First-principles data

clean W(110) single-crystal surface, ordered monolayer of the carboxylic acid C7H6O2 (R-COOH → RCOO* + ½ H2, R = phenyl) by r2SCAN+rVV10 on rev-vdW-DF2 geometries (remark: this kind of calculation missed its lab check; at one density or more, a carboxylate has bent over, and binds through its carbon too) → grafting density giving the lowest per-molecule energy (of 3.54, 4.04 and 4.72) 3.54 molecules/nm²
In-Ga-Zn oxide (amorphous, 1:2:1 metal atomic ratio), O atom (bonded to 1 In and 2 Ga; 2.51 Å from the defect) at interstitial H (charge -1; as H on metal; nearest metals In at 1.8 Å, Ga at 2.2 Å, Ga at 2.7 Å, Zn at 3.1 Å and In at 3.1 Å) by DFT-r2SCAN (remark: not checked against measurements; a learned potential made the glass; usually not the lowest form at this charge; without the cell's charged background, about 0.2 eV higher per unit of positive charge; with the core hole its sign may differ) → O 1s binding energy shift in the initial-state approximation, relative to the O mean in the pristine film -0.09 eV, initial-state chemical shift of the O 1s XPS binding energy from the same atom's defect-free value -0.27 eV